Calculated properties

According to DFT-r2SCAN, a (1 1 0) slab of scheelite-type hafnium germanate (O-terminated, with O and HfGe beneath) has an E − E_VBM of occupied surface states of 1.15 eV and a tensile surface stress τ averaged over in-plane directions of -0.4 N/m.

At the r²SCAN+U level, a (1 1 1) slab of beta-nickel pyroarsenate (O-terminated, with O and Ni beneath) shows an E − E_VBM of occupied surface states of 0.24 eV, an offset of the empty surface band minimum below the bulk CBM of 0.12 eV and a tensile surface stress τ averaged over in-plane directions of 1.1 N/m.

At the r²SCAN+rVV10 level, a (0 1 0) slab of RbAgUS₃ (Cmcm) (Rb-terminated, with 2 S beneath) shows an E − E_VBM of occupied surface states of 0.18 eV and a tensile surface stress τ averaged over in-plane directions of -0.2 N/m.

According to DFT-r2SCAN, a (1 -1 2) slab of YSc₃(BO₃)₄ (P-1) (terminated by 3 O, with O beneath) has an E − E_VBM of occupied surface states of 0.50 eV and a tensile surface stress τ averaged over in-plane directions of 1.5 N/m.

At the DFT-r2SCAN level, a (0 1 0) slab of SrB₄O₇ (strontium tetraborate) (Pmn2₁) (terminated by 2 O, with 2 B and SrO beneath) shows an E − E_VBM of occupied surface states of 0.70 eV, an offset of the empty surface band minimum below the bulk CBM of 2.41 eV and a tensile surface stress τ averaged over in-plane directions of -0.3 N/m.

At the DFT-r2SCAN level, the (010) surface of RbNaTiO3 (C2/c) (ending in Rb over O) shows an E − E_VBM of occupied surface states of 0.13 eV and a tensile surface stress τ averaged over in-plane directions of 0.5 N/m.

At the DFT-r2SCAN level, a (1 2 1) slab of olivine-type calcium thiosilicate (S-terminated, with 2 S beneath) shows an E − E_VBM of occupied surface states of 0.79 eV, an offset of the empty surface band minimum below the bulk CBM of 0.22 eV and a tensile surface stress τ averaged over in-plane directions of 0.3 N/m.

According to r²SCAN+U, a (1 1 0) slab of FeV₂O₄ (I4₁/a) (terminated by half a layer of Fe, with V₂O₄ beneath) has an E − E_VBM of occupied surface states of 0.12 eV and a tensile surface stress τ averaged over in-plane directions of 0.3 N/m.

According to r²SCAN+U, a (0 1 0) slab of double perovskite lanthanum nickel manganite (P2₁/c) (terminated by 2 O, with La₂NiMnO₂ beneath) has an E − E_VBM of occupied surface states of 0.13 eV, an offset of the empty surface band minimum below the bulk CBM of 0.42 eV and a tensile surface stress τ averaged over in-plane directions of 0.8 N/m.

At the r²SCAN+rVV10 level, a (1 1 -1) slab of C₄H₄N₄O₂Zn (P2₁/c) (terminated by half a layer of O₂H₂, with N beneath) shows an E − E_VBM of occupied surface states of 0.63 eV and a tensile surface stress τ averaged over in-plane directions of -0.1 N/m.

According to DFT-r2SCAN, a (1 0 0) slab of Ca₂MgAl₂Si₃O₁₂ (P-1) (terminated by 2 O (out of Si₂O₄), with Si₂O₂ (out of Si₂O₄) and O beneath) has an E − E_VBM of occupied surface states of 1.10 eV, an offset of the empty surface band minimum below the bulk CBM of 0.49 eV and a tensile surface stress τ averaged over in-plane directions of 2.4 N/m.

At the DFT-r2SCAN level, a (0 1 0) slab of La(SO₄)Cl (P2₁/c) (terminated by O (out of SO₂), with Cl, SO (out of SO₂), O, O, La, La, O, O and SO₂ beneath) shows an E − E_VBM of occupied surface states of 0.72 eV, an offset of the empty surface band minimum below the bulk CBM of 0.14 eV and a tensile surface stress τ averaged over in-plane directions of 1.2 N/m.

According to DFT-r2SCAN, the (110) surface of Cu2Sc2O5 (Pna21) (ending in CuO over half a plane of Sc2O2 and ScO3) has an E − E_VBM of occupied surface states of 0.36 eV, an offset of the empty surface band minimum below the bulk CBM of 0.25 eV and a tensile surface stress τ averaged over in-plane directions of 0.6 N/m.

According to DFT-r2SCAN, a (0 0 1) slab of SiO₂ (silicon dioxide) (P-1) (O-terminated, with Si beneath) has an E − E_VBM of occupied surface states of 3.10 eV, an offset of the empty surface band minimum below the bulk CBM of 0.83 eV and a tensile surface stress τ averaged over in-plane directions of 0.1 N/m.

According to DFT-r2SCAN, a (11-20) slab of LiHF₂ (lithium hydrogen difluoride) (R-3m) (LiHF₂-terminated, with LiHF₂ beneath) has an E − E_VBM of occupied surface states of 0.20 eV and a tensile surface stress τ averaged over in-plane directions of 0.1 N/m.

At the DFT-r2SCAN level, a (0 1 0) slab of Ga₂S₃ (gallium sesquisulfide) (Imm2) (GaS-terminated, with S beneath) shows an E − E_VBM of occupied surface states of 0.10 eV and a tensile surface stress τ averaged over in-plane directions of 0.8 N/m.

At the r²SCAN+rVV10 level, a (0 1 0) slab of Al₂Si₂O₅(OH)₄ (Cc) (terminated by SiO (out of AlSiO₂H), with O, O, H, AlOH (out of AlSiO₂H) and SiO₂ beneath) shows an E − E_VBM of occupied surface states of 1.03 eV and a tensile surface stress τ averaged over in-plane directions of -1.0 N/m.

According to r²SCAN+U, the (10-12) surface of MnPdTeO6 (P-31c) (ending in 2 O over 2 O and PdTe) has an E − E_VBM of occupied surface states of 0.44 eV, an offset of the empty surface band minimum below the bulk CBM of 0.32 eV and a tensile surface stress τ averaged over in-plane directions of 1.9 N/m.

At the r²SCAN+rVV10 level, a (0 1 0) slab of Zn(NO₃)₂·2H₂O (P2₁/c) (O-terminated, with O, N, H, half a layer of O, H and Zn beneath) shows an E − E_VBM of occupied surface states of 0.24 eV and a tensile surface stress τ averaged over in-plane directions of 0.0 N/m.

According to DFT-r2SCAN, a (0 1 0) slab of Y₄CrOS₆ (Pmn2₁) (terminated by 2 S, with Y and YO beneath) has an E − E_VBM of occupied surface states of 0.19 eV and a tensile surface stress τ averaged over in-plane directions of 0.7 N/m.

At the r²SCAN+rVV10 level, a (0 1 0) slab of BaZnGeSe₄ (Ama2) (Se-terminated, with GeSe₂ (out of ZnGeSe₂), Zn (out of ZnGeSe₂), Se and 2 Ba beneath) shows an E − E_VBM of occupied surface states of 1.37 eV and a tensile surface stress τ averaged over in-plane directions of 0.0 N/m.

At the r²SCAN+U level, a (1 1 0) slab of CaV₃O₇ (Pnma) (O-terminated, with V beneath) shows an E − E_VBM of occupied surface states of 0.46 eV, an offset of the empty surface band minimum below the bulk CBM of 0.65 eV and a tensile surface stress τ averaged over in-plane directions of 0.1 N/m.

At the DFT-r2SCAN level, a (1 0 0) slab of Mg₃Sn₂O₇ (Cmc2₁) (O-terminated, with Mg beneath) shows an E − E_VBM of occupied surface states of 1.19 eV and a tensile surface stress τ averaged over in-plane directions of -0.9 N/m.

According to DFT-r2SCAN, the (100) surface of CdZn4O5 (I-4m2) (ending in CdZn4O5 over CdZn4O5) has an E − E_VBM of occupied surface states of 0.12 eV and a tensile surface stress τ averaged over in-plane directions of -0.6 N/m.

According to r²SCAN+U, a (10-10) slab of Cu₂GaCrO₄ (P-3m1) (CuO₂-terminated, with GaCr beneath) has an E − E_VBM of occupied surface states of 0.31 eV and a tensile surface stress τ averaged over in-plane directions of 1.3 N/m.

According to r²SCAN+U, the (010) surface of double perovskite Ca2FeOsO6 (P21/c) (ending in half a plane of O over half a plane of O, Ca, O, FeOs, O, Ca, 2 O, 2 O and Ca) has an E − E_VBM of occupied surface states of 0.11 eV, an offset of the empty surface band minimum below the bulk CBM of 0.32 eV and a tensile surface stress τ averaged over in-plane directions of 0.2 N/m.

At the DFT-r2SCAN level, a (11-22) slab of CaSiTeO₆ (P312) (O-terminated, with O beneath) shows an E − E_VBM of occupied surface states of 1.32 eV, an offset of the empty surface band minimum below the bulk CBM of 0.81 eV and a tensile surface stress τ averaged over in-plane directions of 0.6 N/m.

According to DFT-r2SCAN, a (1 0 0) slab of B₂SeS₂ (I4₁md) (terminated by B (out of BS), with S (out of BS) and B₂Se₂S₂ beneath) has an E − E_VBM of occupied surface states of 0.71 eV, an offset of the empty surface band minimum below the bulk CBM of 0.70 eV and a tensile surface stress τ averaged over in-plane directions of -2.0 N/m.

According to DFT-r2SCAN, the (110) surface of SrBi2Nb2O9 (Cmc21) (ending in O over O, Bi and NbO) has an E − E_VBM of occupied surface states of 0.17 eV and a tensile surface stress τ averaged over in-plane directions of -0.2 N/m.

According to DFT-r2SCAN, the (100) surface of SrTa2O6 (Pnma) (ending in 2 O over Sr) has an E − E_VBM of occupied surface states of 0.63 eV and a tensile surface stress τ averaged over in-plane directions of -1.2 N/m.

At the DFT-r2SCAN level, a (1 1 2) slab of scheelite-type lithium scandium tetrafluoride (F-terminated, with F and F beneath) shows an E − E_VBM of occupied surface states of 0.40 eV and a tensile surface stress τ averaged over in-plane directions of 1.7 N/m.

According to DFT-r2SCAN, a (1 0 0) slab of Ba₂B₂O₅ (barium pyroborate) (P2₁/c) (O-terminated, with Ba and O beneath) has an E − E_VBM of occupied surface states of 0.18 eV and a tensile surface stress τ averaged over in-plane directions of -0.6 N/m.